Compound & Theory & Remark & Result \\
\hline
individual Mg adatom at the Al(111) B-step with triangular microfacets & transition-state theory on PBEsol with r²SCAN+rVV10's prefactor & the same calculation in r2SCAN+rVV10 missed its lab check on barriers; the prefactor is assumed, and may be tenfold off; only a scale, as the barrier is under 3 kT & step-down rate per path via exchange with a step-edge atom at 25 °C 6.3e+11 s⁻¹; step-down rate per path via exchange with a step-edge atom at 100 °C 8.5e+11 s⁻¹; step-down rate per path via exchange with a step-edge atom at 250 °C 1.2e+12 s⁻¹; step-down rate per path via exchange with a step-edge atom at 400 °C 1.4e+12 s⁻¹ \\
a single Ni adatom at an A step (with a square microfacet) of Ag(111) & transition-state theory on RPBE with r²SCAN+rVV10's prefactor & the same calculation in r2SCAN+rVV10 missed its lab check on barriers; functionals disagree on its spin; the prefactor is assumed, and may be tenfold off; only a scale, as the barrier is under 3 kT & step-down rate per path via exchange with a step-edge atom at 400 °C 1.9e+11 s⁻¹ \\
individual Cr adatom at the Rh(111) B-step with triangular microfacets & transition-state theory on RPBE with PBEsol's prefactor & the same calculation in r2SCAN+rVV10 missed its lab check on barriers; the search for paths was incomplete; a saddle lies slightly off the traced path; the prefactor is assumed, and may be tenfold off & step-down rate per path via exchange with a step-edge atom at 25 °C 2.2e+07 s⁻¹; step-down rate per path via exchange with a step-edge atom at 100 °C 2.3e+08 s⁻¹; step-down rate per path via exchange with a step-edge atom at 250 °C 3.3e+09 s⁻¹; step-down rate per path via exchange with a step-edge atom at 400 °C 1.5e+10 s⁻¹ \\
isolated Fe adatom at a close-packed step edge of Ta(110) & transition-state theory on PBEsol & the same calculation in r2SCAN+rVV10 missed its lab check on barriers; the prefactor is assumed, and may be tenfold off & step-down rate per path via exchange with a step-edge atom at 25 °C 11000 s⁻¹; step-down rate per path via exchange with a step-edge atom at 100 °C 530000 s⁻¹; step-down rate per path via exchange with a step-edge atom at 250 °C 4.4e+07 s⁻¹; step-down rate per path via exchange with a step-edge atom at 400 °C 5.1e+08 s⁻¹ \\
a single Mg adatom at a B step (with a triangular microfacet) of Zn(0001) & transition-state theory on RPBE with r²SCAN+rVV10's prefactor & the same calculation in r2SCAN+rVV10 missed its lab check on barriers; the prefactor is assumed, and may be tenfold off; only a scale, as the barrier is under 3 kT & step-down rate per path via exchange with a step-edge atom at 25 °C 5.5e+11 s⁻¹; step-down rate per path via exchange with a step-edge atom at 100 °C 6.8e+11 s⁻¹; step-down rate per path via exchange with a step-edge atom at 250 °C 8.7e+11 s⁻¹; step-down rate per path via exchange with a step-edge atom at 400 °C 1e+12 s⁻¹ \\
single Pd adatom at an A step (with a square microfacet) of Hf(0001) & transition-state theory on r²SCAN+rVV10 with PBEsol's prefactor & this method missed its lab check on barriers; the slab's magnetism may be an artefact; the prefactor is assumed, and may be tenfold off & step-down rate per path via exchange with a step-edge atom at 25 °C 5.8e-06 s⁻¹; step-down rate per path via exchange with a step-edge atom at 100 °C 0.020 s⁻¹; step-down rate per path via exchange with a step-edge atom at 250 °C 220 s⁻¹; step-down rate per path via exchange with a step-edge atom at 400 °C 38000 s⁻¹ \\
single In adatom at an A step (with a square microfacet) of Ni(111) & transition-state theory on RPBE & the same calculation in r2SCAN+rVV10 missed its lab check on barriers; the prefactor is assumed, and may be tenfold off & step-down rate per path via exchange with a step-edge atom at 25 °C 2.0 s⁻¹; step-down rate per path via exchange with a step-edge atom at 100 °C 430 s⁻¹; step-down rate per path via exchange with a step-edge atom at 250 °C 190000 s⁻¹; step-down rate per path via exchange with a step-edge atom at 400 °C 5.6e+06 s⁻¹ \\
single Ir adatom at a B step (with a triangular microfacet) of fcc Co(111) & transition-state theory on r²SCAN+rVV10 with RPBE's prefactor & this method missed its lab check on barriers; the adatom is metastable, as it's lower once it enters or rearranges the surface; the prefactor is assumed, and may be tenfold off; only a scale, as the barrier is under 3 kT & step-down rate per path via exchange with a step-edge atom at 25 °C 7e+11 s⁻¹; step-down rate per path via exchange with a step-edge atom at 100 °C 8.6e+11 s⁻¹; step-down rate per path via exchange with a step-edge atom at 250 °C 1.1e+12 s⁻¹; step-down rate per path via exchange with a step-edge atom at 400 °C 1.2e+12 s⁻¹ \\
individual Sn adatom at the Pt(111) B-step with triangular microfacets & transition-state theory on r²SCAN+rVV10 with PBEsol's prefactor & this method missed its lab check on barriers; the slab's magnetism may be an artefact; the prefactor is assumed, and may be tenfold off & step-down rate per path via exchange with a step-edge atom at 25 °C 2.4 s⁻¹; step-down rate per path via exchange with a step-edge atom at 100 °C 580 s⁻¹; step-down rate per path via exchange with a step-edge atom at 250 °C 310000 s⁻¹; step-down rate per path via exchange with a step-edge atom at 400 °C 9.9e+06 s⁻¹ \\
a single Ir adatom at an A step (with a square microfacet) of Os(0001) & transition-state theory on r²SCAN+rVV10 & this method missed its lab check on barriers; the prefactor is assumed, and may be tenfold off & step-down rate per path via exchange with a step-edge atom at 25 °C 0.00013 s⁻¹; step-down rate per path via exchange with a step-edge atom at 100 °C 0.25 s⁻¹; step-down rate per path via exchange with a step-edge atom at 250 °C 1400 s⁻¹; step-down rate per path via exchange with a step-edge atom at 400 °C 170000 s⁻¹ \\
a single Ni adatom at a B step (with a triangular microfacet) of Pd(111) & transition-state theory on PBEsol & the same calculation in r2SCAN+rVV10 missed its lab check on barriers; the prefactor is assumed, and may be tenfold off & step-down rate per path via exchange with a step-edge atom at 25 °C 2.5e+08 s⁻¹; step-down rate per path via exchange with a step-edge atom at 100 °C 1.6e+09 s⁻¹; step-down rate per path via exchange with a step-edge atom at 250 °C 1.3e+10 s⁻¹; step-down rate per path via exchange with a step-edge atom at 400 °C 4.4e+10 s⁻¹ \\
isolated Al adatom at a close-packed step edge of Ir(100) & transition-state theory on RPBE with r²SCAN+rVV10's prefactor & the same calculation in r2SCAN+rVV10 missed its lab check on barriers; the prefactor is assumed, and may be tenfold off & step-down rate per path via exchange with a step-edge atom at 25 °C 1.4e-12 s⁻¹; step-down rate per path via exchange with a step-edge atom at 100 °C 1.3e-07 s⁻¹; step-down rate per path via exchange with a step-edge atom at 250 °C 0.062 s⁻¹; step-down rate per path via exchange with a step-edge atom at 400 °C 87 s⁻¹ \\
individual W adatom at the Mg(0001) B-step with triangular microfacets & transition-state theory on RPBE with r²SCAN+rVV10's prefactor & the same calculation in r2SCAN+rVV10 missed its lab check on barriers; the adatom is metastable, as it's lower once it enters or rearranges the surface; functionals disagree on its spin; the prefactor is assumed, and may be tenfold off; only a scale, as the barrier is under 3 kT & step-down rate per path via exchange with a step-edge atom at 25 °C 5.6e+11 s⁻¹; step-down rate per path via exchange with a step-edge atom at 100 °C 6.5e+11 s⁻¹; step-down rate per path via exchange with a step-edge atom at 250 °C 7.7e+11 s⁻¹; step-down rate per path via exchange with a step-edge atom at 400 °C 8.4e+11 s⁻¹ \\
individual Sn adatom at the Au(111) B-step with triangular microfacets & transition-state theory on PBEsol with r²SCAN+rVV10's prefactor & the same calculation in r2SCAN+rVV10 missed its lab check on barriers; the prefactor is assumed, and may be tenfold off; only a scale, as the barrier is under 3 kT & step-down rate per path via exchange with a step-edge atom at 250 °C 1.2e+11 s⁻¹; step-down rate per path via exchange with a step-edge atom at 400 °C 2.2e+11 s⁻¹ \\
a single Sb adatom at a close-packed step of W(110) & transition-state theory on RPBE with r²SCAN+rVV10's prefactor & the same calculation in r2SCAN+rVV10 missed its lab check on barriers; the prefactor is assumed, and may be tenfold off & step-down rate per path via exchange with a step-edge atom at 25 °C 3e-15 s⁻¹; step-down rate per path via exchange with a step-edge atom at 100 °C 7.4e-10 s⁻¹; step-down rate per path via exchange with a step-edge atom at 250 °C 0.0010 s⁻¹; step-down rate per path via exchange with a step-edge atom at 400 °C 2.6 s⁻¹ \\
individual Pt adatom at the Ru(0001) B-step with triangular microfacets & transition-state theory on RPBE with PBEsol's prefactor & the same calculation in r2SCAN+rVV10 missed its lab check on barriers; the prefactor is assumed, and may be tenfold off & step-down rate per path via exchange with a step-edge atom at 25 °C 0.0022 s⁻¹; step-down rate per path via exchange with a step-edge atom at 100 °C 2.3 s⁻¹; step-down rate per path via exchange with a step-edge atom at 250 °C 6000 s⁻¹; step-down rate per path via exchange with a step-edge atom at 400 °C 470000 s⁻¹ \\
individual Ir adatom at the Zr(0001) B-step with triangular microfacets & transition-state theory on PBEsol & the same calculation in r2SCAN+rVV10 missed its lab check on barriers; the prefactor is assumed, and may be tenfold off & step-down rate per path via exchange with a step-edge atom at 25 °C 6.6e+08 s⁻¹; step-down rate per path via exchange with a step-edge atom at 100 °C 3.6e+09 s⁻¹; step-down rate per path via exchange with a step-edge atom at 250 °C 2.4e+10 s⁻¹; step-down rate per path via exchange with a step-edge atom at 400 °C 7e+10 s⁻¹ \\
single Sn adatom at an A step (with a square microfacet) of Cu(111) & transition-state theory on PBEsol with r²SCAN+rVV10's prefactor & the same calculation in r2SCAN+rVV10 missed its lab check on barriers; the prefactor is assumed, and may be tenfold off & step-down rate per path via exchange with a step-edge atom at 25 °C 1.5e+08 s⁻¹; step-down rate per path via exchange with a step-edge atom at 100 °C 9.4e+08 s⁻¹; step-down rate per path via exchange with a step-edge atom at 250 °C 7.3e+09 s⁻¹; step-down rate per path via exchange with a step-edge atom at 400 °C 2.3e+10 s⁻¹ \\